With PBE+U, we obtain for σ-Ni2P2O7 in P21/c (-2% biaxial strain in the (001) plane) (remark: not the ground state) a magnetic moment of 0.36 μB/atom.